Co1 Fe4 Li3 O8 [P1̄] was studied in r²SCAN, where its net magnetic moment equals 0.23 μB per atom.
Within r²SCAN, Fe1 La2 O6 Si1 [P1̄] is found to have a net magnetic moment of 0.00 μB per atom.
AuNi2 [I4/mmm] was studied in PBE, where its net magnetic moment equals 0.33 μB per atom.
Au1 Co2 [P6₃/mmc] (under 6 GPa) was studied in r²SCAN, where its net magnetic moment equals 1.29 μB per atom.
Within r²SCAN, BaFe2PbO6 [P4/mmm] (-1.6% biaxial strain in the (001) plane) is found to have a net magnetic moment of 0.78 μB per atom.
Co1 Cu3 Ni2 [Pmmm] (-3% uniaxial deformation along [010]) was studied in LDA (VWN), where its net magnetic moment equals 0.44 μB per atom.
Cu1 F4 Li2 [P2₁/c] was studied in PBE+U, where its net magnetic moment equals 0.14 μB per atom.
F6 K1 Na1 V1 [F4̄3m] was studied in rSCAN, where its net magnetic moment equals 0.11 μB per atom.
Within PBE, Co4 Fe1 [I4/mmm] (+2% uniaxial deformation along [100]) is found to have a net magnetic moment of 1.81 μB per atom. Experiment gives unstrained Fe0.2Co0.8 (alloy) a saturation moment per atom of 1.95 μB.
Within PBE, Co6 Cr1 Fe1 Si8 [R3] is found to have a net magnetic moment of 0.16 μB per atom.
Cl2 Mn1 [C2/m] was studied in optB86b-vdW, where its net magnetic moment equals 0.00 μB per atom.
Ba2 Mn1 O6 Tc1 [I4/mmm] was studied in r²SCAN, where its net magnetic moment equals 0.00 μB per atom.
Ba2 O6 Ru1 Ta1 [P4/mmm] ((001) biaxial strain, ε = +1.2%) was studied in LDA, where its net magnetic moment equals 0.10 μB per atom.
Br6 Gd1 Na3 [R3] (-0.75% uniaxial deformation along [0001]) was studied in PBE, where its net magnetic moment equals 0.70 μB per atom.
Within SCAN, Cr2 Nb1 O8 Ta1 [Imm2] is found to have a net magnetic moment of 0.50 μB per atom.
Mn2 Si2 Sm1 [I4/mmm] ((001) biaxial strain, ε = -2%) was studied in LDA, where its net magnetic moment equals 1.69 μB per atom.